First-principles data

## La-Lu-Ru-Ni compound LaLu5Ru4Ni2 in I4/mmm, no. 139
r2SCAN results
formation energy: -0.4 eV atom⁻¹

## nickeline (NiAs) in P63/mmc
PBEsol results
formation energy: -0.3 eV atom⁻¹
measured: formation enthalpy -72 kJ/mol, or -0.373 eV/atom (hexagonal, 298 K)

## In4Ga2N3As3 in P3m1, no. 156
PET-OMat-S (machine-learned potential) results
formation energy: 0.1 eV atom⁻¹

## Zr-V-W compound Zr2VW3 in P4/mmm, no. 123
PBEsol results
formation energy: 0.2 eV atom⁻¹

## sodium zinc phosphide NaZnP in P-6m2, no. 187
BEEF-vdW results
formation energy: -0.4 eV atom⁻¹

## Be3HgS4 in P-43m
PET-OMat-S (machine-learned potential) results
formation energy: -0.7 eV atom⁻¹

## tin copper zinc oxide SnCu2Zn3O6 in P31m, no. 157
PBEsol results
formation energy: -1.1 eV atom⁻¹

## Mg4ZrNbFe2Rh8 in I4/mmm, no. 139
r2SCAN results
remark: doubtful: it includes the strain energy of another functional's geometry
formation energy: -0.6 eV atom⁻¹